Calculated properties

second transition state (TS2) on the pathway in which OH⁻ attacks In(OH)₂(H₂O)-AsH₂ (a cluster representing InAs) in water and breaks its In–As bond, 6 further explicit waters, etchant at 1 mol/L, hydrolysis; at this point: H transfer / ωB97M-V/SMD//B3LYP-D4 / Wiberg bond order between the central In and the leaving As 0.04 / IAO-derived charge of the indium center 1.55 e / q_IAO(leaving As) -0.37 e
second transition state in the aqueous oxidation of the In-As bond of In(OH)2(H2O)-AsH2 (a cluster model of InAs) by H2O2 with H3O⁺, 3 further explicit waters, etchant at 1 mol/L, its parts already together, multistep oxidation; at this point: In-O forms / ωB97M-V/SMD//B3LYP-D4 / Wiberg bond order between the central In and the leaving As 0.60 / IAO-derived charge of the indium center 1.44 e / q_IAO(leaving As) 0.80 e / Wiberg bond index of the forming In–O bond 0.10